Simulation summary

gas-phase protolysis Ni(acac)2 + N2H4 → Ni(NH2NH)(acac) + Hacac, Hacac: acetylacetone (enol), acac: acetylacetonate
functional: collision-limit rate theory on PW6B95-D3(BJ)//ωB97X-D3(BJ) (ωB97X-V for some structures)
remark: the same calculation in ωB97M-V missed its lab check on rates; no saddle was found, and the real rate may be far lower; a ground state's spin is unsure; needs a change of spin, so may be far slower
decadic logarithm of an upper limit on the high-pressure rate constant k$_{∞}$ (cm³ molecule⁻¹ s⁻¹) on the triplet potential energy surface at 100 °C: -19.5
decadic logarithm of an upper limit on the high-pressure rate constant k$_{∞}$ (cm³ molecule⁻¹ s⁻¹) on the triplet potential energy surface at 200 °C: -17.3
decadic logarithm of an upper limit on the high-pressure rate constant k$_{∞}$ (cm³ molecule⁻¹ s⁻¹) on the triplet potential energy surface at 300 °C: -15.8
decadic logarithm of an upper limit on the high-pressure rate constant k$_{∞}$ (cm³ molecule⁻¹ s⁻¹) on the triplet potential energy surface at 400 °C: -14.8

InGaZnO$_{4}$ (amorphous, low density, 4.75 g/cm³), 96 O atoms, sample 7, generated by quenching, no defect introduced
functional: HSE06 on r2SCAN geometries
remark: such values missed their lab check; a learned potential made the glass
all-site mean magnitude of C_Q (e²qQ/h) for ¹⁷O: 4.37 MHz
¹⁷O QCC C_Q (mean magnitude over the 66 oxygen atoms coordinated to 3 metal centers): 4.98 MHz
¹⁷O QCC C_Q (mean magnitude over the 30 oxygen atoms coordinated to 4 metal centers): 3.04 MHz

In-Ga-Zn oxide (amorphous, 3:1:1 metal atomic ratio), O atom (bonded to 1 In, 1 Ga and 2 Zn; 3.22 Å from the defect) at an O vacancy (charge +2; the missing O was bonded to 2 In, 1 Ga and 1 Zn; nearest metals Zn at 2.1 Å, In at 2.4 Å, Ga at 2.5 Å, In at 2.7 Å and Zn at 3.3 Å)
functional: HSE06 on r2SCAN geometries
remark: such values missed their lab check; a learned potential made the glass; includes a lasting rearrangement of the glass
nuclear quadrupole coupling constant C_Q of ¹⁷O: -1.13 MHz

loss of NH$_{2}$ from AlH(NH$_{2}$)$_{2}$ to give AlH(NH$_{2}$) in the gas phase
functional: r2SCAN-D4//ωB97X-D3(BJ)
remark: not checked against measurements
BDE(0 K): 4.33 eV

bare (010) surface of NiSi (space group Pnma, b < a and b < c), Mg atom (in C5H5Mg; bonded to 5 C, and to 2 Ni of the surface) of reacted MgCp2 (split into C5H5Mg (on Ni) and C5H5 (on Ni and Si)), at a coverage of 0.89/nm²
functional: r2SCAN ΔSCF on r2SCAN+rVV10 geometries
remark: not checked against measurements; the thin slab distorts; the surface is metastable, as it has a lower form; other products may be lower
core-level Mg 2p3/2 binding-energy shift (relative to Mg bonded to 10 C in gaseous MgCp2, after adding the adsorbate-free surface's work function): -1.81 eV
initial-state part of the Mg 2p3/2 shift (relative to Mg bonded to 10 C in gaseous MgCp2, after adding the adsorbate-free surface's work function): 0.68 eV
final-state (screening) part of the Mg 2p3/2 shift (relative to Mg bonded to 10 C in gaseous MgCp2, after adding the adsorbate-free surface's work function): -2.49 eV

a free-standing (101) film of 6 cation layers cut from tetragonal (P42/nmc) Hf0.5Zr0.5O2, indexed on a 3.6 × 3.6 × 5.2 Å cell, Hf and Zr in alternate planes, bare, doped with 1 La for Hf and 1 interstitial H per 45 Å² cell, dopants in the middle layers
functional: r2SCAN+rVV10
remark: not checked against measurements; the doped film is only metastable; the k-mesh can miss a band edge
depth of the valence band maximum below the higher of the two surface vacuum levels: 7.14 eV
IP (surface with the lower vacuum level): 6.76 eV
electron affinity of the surface with the higher vacuum level: 3.08 eV
electron affinity (E$_{vac}$ − E$_{C}$), lower-E$_{vac}$ surface: 2.70 eV
calculated energy band gap (counting any surface states): 4.06 eV

In-Ga-Zn oxide (amorphous, 4:1:1 metal atomic ratio), In atom (bonded to 6 O at 2.12 to 2.44 Å), sample 4, generated by quenching, no defect introduced
functional: r2SCAN with semicore states
remark: such values missed their lab check, which had only other elements; a learned potential made the glass
¹¹⁵In C_Q: 301 MHz

the gas-phase dissociative electron attachment e⁻ + Si(nPr)F2 → SiF2 + nPr⁻
functional: r2SCAN-D4//ωB97X-D3(BJ)
remark: not checked against measurements
thermochemical threshold E$_{th}$(0 K): 1.97 eV

gas-phase reaction MgCl(OMe) → MgCl + OMe
functional: a collision-limit estimate on CCSD(T)//PBE0-D3(BJ)
remark: not checked against measurements
log10 of an upper bound on the high-pressure rate constant in s⁻¹ at 200 °C: -26.0
log10 of an upper bound on the high-pressure rate constant in s⁻¹ at 300 °C: -18.3
log10 of an upper bound on the high-pressure rate constant in s⁻¹ at 400 °C: -12.9

additional lead atom in the amorphous Al$_{2}$O$_{3}$ matrix, q = +3, E$_{F}$ = E$_{g}$/2 above the VBM, average of the lowest-energy sites of all cells
functional: r2SCAN
remark: not checked against measurements; a learned potential made the glass; charge or spin leaves the guest in some cells; the glass settled further in some cells
E$_{sol}$ vs. bulk Pb: 4.60 eV
solution energy relative to an isolated Pb atom: 1.79 eV

gas-phase reaction SnH3(vinyl) → SnH3 + vinyl
functional: a collision-limit estimate on r2SCAN-D4//PBE0-D3(BJ)
remark: not checked against measurements
log10 of an upper bound on the high-pressure rate constant in s⁻¹ at 200 °C: -13.4
log10 of an upper bound on the high-pressure rate constant in s⁻¹ at 300 °C: -7.9
log10 of an upper bound on the high-pressure rate constant in s⁻¹ at 400 °C: -4.1

gas-phase reaction AsH2(NMe2) → AsH + HNMe2
functional: ωB97M-V//PBE0-D3(BJ)
remark: not checked against measurements
reaction enthalpy at 298 K: 123.0 kJ mol⁻¹
ΔG (298 K, 1 bar): 79 kJ mol⁻¹
ΔG (500 K, 1 bar): 49 kJ mol⁻¹
ΔG (700 K, 1 bar): 21 kJ mol⁻¹

CH$_{3}$CN + O → CH$_{2}$CN + OH reaction with all species adsorbed on Cu(111)
functional: harmonic transition-state theory on rev-vdW-DF2
remark: this method missed its lab check on barriers
lg(k$_{rev}$/s⁻¹) at 300 °C, site-normalised, unit coverages: 10.8

bare a-HfO$_{2}$, reaction MoO2Cl2 → MoO2Cl* + Cl* at a full inhibitor layer of butanethiol (bound by BuSH → C4H9S* + H*; 0.8 per nm²), cell footprint 1.19 nm²
functional: rev-vdW-DF2//r2SCAN+rVV10
remark: not checked against measurements; one patch of a glass that a learned potential made
reaction energy with the products still adsorbed, referenced to the separated reactants: -2.06 eV

amorphous SiO2 with 4.1 OH per nm², Si atom (in ClH2OSi; bonded to H, O and Cl, and to O of the surface) of the adsorbed product of the step O-SiHCl2* + H2O → O-SiHCl(OH)* + HCl (earlier: SiHCl3 binds at O-H and loses Cl as HCl), coverage 0.69 per nm²
functional: PBEsol ΔSCF on r2SCAN+rVV10 geometries
remark: not checked against measurements; one small patch, and a learned potential made the glass; the surface is metastable, as it has a lower form; the product may have lower forms
Si 2p3/2 core-level shift relative to Si bonded to H and 3 Cl in gas-phase SiHCl$_{3}$: -1.04 eV

bare W(110) slab, dicarbonyl(methylcyclopentadienyl)(nitrosyl)molybdenum adsorbed on a full inhibitor layer of aniline (bound by aniline → C6H6N* + ½ H2; 2.0 per nm²), less one molecule per cell,, cell footprint 1.48 nm²
functional: transition-state theory on optB88-vdW//r2SCAN+rVV10
remark: not checked against measurements; the adsorbed molecule has taken so much charge that it has all but reacted; with estimated vibrations
Arrhenius desorption activation energy of the intact molecule at 250 °C: 5.46 eV
log10 of the molecular desorption rate constant in s⁻¹ at 150 °C: -42.9
log10 of the molecular desorption rate constant in s⁻¹ at 250 °C: -30.5
log10 of the molecular desorption rate constant in s⁻¹ at 350 °C: -22.1

extra zinc atom in a borosilicate glass with four B to 15 Si atoms, q = +1, E$_{F}$ = E$_{g}$/2 above the VBM, average of the lowest-energy sites of all cells
functional: PBEsol on r2SCAN geometries
remark: not checked against measurements; the glass is a bond-switching model
E$_{sol}$ vs. bulk Zn: 2.46 eV
solution energy relative to an isolated Zn atom: 0.88 eV

gaseous W(C5H12N2S)(CO)5 (C5H12N2S has SMILES CN(C)C(=S)N(C)C), from the crystal with space group P21/c, 4 formula units per primitive cell
functional: rev-vdW-DF2
dipole moment magnitude: 10.88 D
lowest vibrational frequency in the harmonic approximation: 22 cm^-1
mean W–C bond distance: 2.030 Å
mean W–S bond distance: 2.593 Å

amorphous Ta2O5 with 4.7 OH per nm², reaction Ru(tmm)(CO)3 → Ru(tmm)(CO)2* + CO (Ru(tmm)(CO)3 = tricarbonyl(trimethylenemethane)ruthenium) at a full inhibitor layer of acetic acid (bound by AcOH + OH* → C2H3O2* + H2O; 3.9 per nm²), 1.27 nm² cell, gas at 10 Pa
functional: transition-state theory on optB88-vdW//r2SCAN+rVV10
remark: not checked against measurements; an unconfirmed saddle; one patch of a glass that a learned potential made; the reference layer relaxed to a lower form; the separated products may be too high; the slab has a lower form; with estimated vibrations
base-10 logarithm of the per-site net rate in s⁻¹ at 150 °C, assuming no competing reactions: -8.6
base-10 logarithm of the per-site net rate in s⁻¹ at 250 °C, assuming no competing reactions: -7.1
base-10 logarithm of the per-site net rate in s⁻¹ at 350 °C, assuming no competing reactions: -6.0

4H-silicon carbide [#186], pair made of a missing C atom and Mg substituting for Si, 4H polytype, charge -1, spin 1/2, on the hexagonal site of C and the quasi-cubic site of Si, about Cs symmetry, nucleus: Mg with 3 C at 2.09 to 2.12 Å, part of the defect, 3.0 Å from the atom with the most spin
functional: HSE06
remark: the isotropic part lacks core polarization
²⁵Mg A-tensor eigenvalue closest to zero: 0.99 MHz
intermediate-magnitude principal value of the ²⁵Mg hyperfine tensor: 1.82 MHz
principal value of A(²⁵Mg) with the greatest magnitude: 1.94 MHz

Ti(N(CH3)2)2Cl2 adsorbed on Si-terminated C54-TiSi2(111)
functional: r2SCAN+rVV10//rev-vdW-DF2
remark: the same calculation in rev-vdW-DF2 missed its lab check on binding energies
harmonic Gibbs free energy of adsorption at 10 Pa and 200 °C: -0.10 eV
harmonic Gibbs free energy of adsorption at 10 Pa and 300 °C: 0.25 eV
harmonic Gibbs free energy of adsorption at 10 Pa and 400 °C: 0.59 eV

gaseous MnOBr2, name: dibromooxomanganese
functional: CCSD(T)//ωB97X-D3(BJ)
remark: not checked against measurements; spin-contaminated
vertical IP: 10.41 eV
first adiabatic ionization energy (cation relaxes to a rearranged structure): 9.95 eV
vertical electron affinity: 3.00 eV

Y_Hf–V_O complex at the 180° (010) domain wall in orthorhombic Pca2_1 HfO$_{2}$, wall conserving the tetragonal pattern and polar-layer registry, q = +1 complex involving a 3-coordinate O site, at (0, 0, 0) and (-0.25, -0.25, -0.25) in the paraelectric parent cell, one per 53 Å² of wall
functional: r2SCAN on r2SCAN+rVV10 geometries
remark: not checked against measurements; uncorrected for its images' field, which can attract the wall; the defect changes its form as the wall passes
absolute energy difference between the two domains: 0.053 eV

gaseous ZnMe(CH2SiMe3), name: methyl(trimethylsilylmethyl)zinc
functional: binary-encounter-Bethe (BEB) theory on Hartree-Fock orbitals with an ωB97M-V threshold
remark: not checked against measurements
total cross section for ionization by electron impact at 10 eV: 0.177 Å²
total cross section for ionization by electron impact at 12 eV: 0.723 Å²
total cross section for ionization by electron impact at 15 eV: 2.56 Å²
total cross section for ionization by electron impact at 20 eV: 7.37 Å²
total cross section for ionization by electron impact at 30 eV: 14.1 Å²
total cross section for ionization by electron impact at 50 eV: 19.4 Å²